Calculated properties

| Compound | Symmetry | Method | Remark | net magnetization [μ_B/atom] |
|---|---|---|---|---|
| Ag$_{2}$TeI$_{6}$ | P-31m | r2SCAN+D4 | - | 0.00 |
| Na2SnCl6 | R3 | DFT (PBEsol) | - | 0.00 |
| SrSn$_{2}$P$_{2}$ | R-3m | r2SCAN meta-GGA | - | 0.00 |
| BaSe | Cmcm | r2SCAN+rVV10 | - | 0.00 |
| BaCd$_{4}$As$_{3}$ | R-3m | r2SCAN meta-GGA | - | 0.00 |
| Hg$_{2}$PbSn | P4/mmm | r2SCAN meta-GGA | - | 0.00 |
| ScZr | Pmmn | r2SCAN meta-GGA | - | 0.00 |
| Pb$_{3}$O$_{2}$(CO$_{3}$) | Cmc2$_{1}$ | r2SCAN+rVV10 | - | 0.00 |
| Na$_{3}$Li$_{2}$Bi$_{4}$ | I4/mmm | DFT (PBE) | - | 0.00 |
| SrPdPtH3 | I4mm | DFT (PBEsol) | - | 0.00 |
| ScRu$_{2}$In | Fm-3m | r2SCAN meta-GGA | the magnetic order is undecided | 0.10 |
| MgPd$_{2}$Ag | Fm-3m | r2SCAN meta-GGA | - | 0.00 |
| SrIn2 | Imma | r2SCAN meta-GGA | - | 0.00 |
| paraelectric hexagonal YGaO$_{3}$ | - | r2SCAN meta-GGA | - | 0.00 |
| LuPd$_{3}$ | Pm-3m | r2SCAN meta-GGA | - | 0.00 |
| MgPd$_{2}$ | Pnma | r2SCAN+rVV10 | - | 0.00 |
| L12 ZrAl3 | Pm-3m | r2SCAN meta-GGA | - | 0.00 |
| RbNb$_{3}$S$_{6}$ | P-3m1 | r2SCAN meta-GGA | the magnetic order is undecided | 0.02 |
| KInS2 | I4/mcm | HSE06+D3 | - | 0.00 |
| Ir$_{2}$BeB$_{2}$ | I4/mmm | r2SCAN meta-GGA | - | 0.00 |
| Ca2Zn2I | P63/mmc | r2SCAN+rVV10 | - | 0.00 |
| BaMgSn3 | I4mm | r2SCAN meta-GGA | - | 0.00 |
| KCa$_{4}$(BO$_{3}$)$_{3}$ | Amm2 | r2SCAN meta-GGA | - | 0.00 |
| ZrO$_{2}$ | Pnma | DFT (PBE) | - | 0.00 |